According to LDA on r2SCAN+rVV10 geometries, a free-standing (001) film of 6 cation layers cut from monoclinic (P21/c) ZrO2 (2×1 cell, bare, doped with 2 Sm for Zr and 1 O vacancy per 54 Å² cell, dopants in the outermost cation layer) (remark: the same calculation in r2SCAN+rVV10 missed its lab check; the doped film is only metastable with the dopants in the middle; includes a rearrangement of a face with the dopants in the middle) has a segregation energy from the film center, negative if favorable of -0.639 eV per Sm.